| crystal | symmetry | functional | result |
|---|---|---|---|
| Y6Ge2SbSe3 | C2/m, no. 12 | r2SCAN+rVV10 | absorptive part of the interband relative permittivity at 0.5 eV 0.94; absorptive part of the interband relative permittivity at 0.75 eV 0.83; absorptive part of the interband relative permittivity at 1 eV 3.2; absorptive part of the interband relative permittivity at 1.25 eV 7.5; absorptive part of the interband relative permittivity at 1.5 eV 9.6; absorptive part of the interband relative permittivity at 2 eV 9.5 |
| Rb2TaBr4F2 | C2/m, no. 12 | r2SCAN+rVV10 | max. atomic-sphere spin moment ms 0.33 μ_B |
| Ba2ZnGa5 | Cmcm, no. 63 | r2SCAN | average QTAIM atomic volume of Ba 28.0 Å3; average QTAIM atomic volume of Zn 25.7 Å3; average QTAIM atomic volume of Ga 24.3 Å3 |
| ordered Ta2.5Nb2.5Mo | C2/m, no. 12 | r2SCAN | electric field gradient (EFG) Vzz at molybdenum nuclei -0.99 ×10²¹ V/m²; molybdenum electric field gradient (EFG) asymmetry parameter 0.51; unsigned quadrupole coupling constant (QCC) of Mo 0.525 MHz; highest pure quadrupole resonance frequency of molybdenum 0.150 MHz |
| Rh2Pt9Au | P4/mmm, no. 123 | r2SCAN | rhodium 4d occupation number per atom 8.1; DOS-weighted average of E − EF over occupied Rh 4d states -2.74 eV; platinum 5d occupation number per atom 8.9; DOS-weighted average of E − EF over occupied Pt 5d states -3.41 eV; gold 5d occupation number per atom 9.6; DOS-weighted average of E − EF over occupied Au 5d states -4.48 eV |
| LaY2ScIn4 | R-3m | r2SCAN | CIE L* 81; a* coordinate in CIELAB color space 0.00; CIE 1976 b* coordinate 0.00; C*ab 1 |
| VPd9Au2 | P4/mmm, no. 123 | r2SCAN | g(EF) 1.04 per eV per atom |
| Tl3CuZn2F9 | C2/m, no. 12 | r2SCAN+U | cell volume per atom 14.1 Å3/atom |
| La2MgNiBi | P4/mmm | r2SCAN+rVV10 | absorptive part of the interband relative permittivity at 3 eV 14; absorptive part of the interband relative permittivity at 5 eV 6.9 |
| TmZn3 | Pnma, no. 62 | r2SCAN | minimum Zn–Zn interatomic distance 2.54 Å; first-neighbor distance r(Tm–Zn) 2.92 Å |
| SrLaCuTe3 | Pnma, no. 62 | r2SCAN+rVV10 shifted to the HSE06 gap | n∞ 2.82; high-frequency dielectric constant ε∞ 7.94; n at 589 nm 3.28; zero-frequency electronic birefringence Δn(0) 0.057; optical anisotropy Δn (589 nm) 0.058; direct absorption onset at α = 1 μm⁻¹ 1.88 eV |
| LaYPSe | R3m, no. 160 | r2SCAN+rVV10 | energy width ΔE of the hyperbolic window 0.00 eV; average interband ε₂ between 800 and 2500 nm 4.0 |
| TiTaMoCo | F-43m | r2SCAN | compression modulus 197 GPa |
| CaY2Ni9 | R3m, no. 160 | r2SCAN | minimum Ni–Ni interatomic distance 2.41 Å; first-neighbor distance r(Ca–Ni) 2.84 Å; first-neighbor distance r(Y–Ni) 2.84 Å |
| Ca2AuIn3 | Pmm2, no. 25 | r2SCAN | formation energy per atom -0.64 eV per atom |
| PbCr5S8 | C2/m, no. 12 | r2SCAN | g(EF) 0.22 per eV per atom |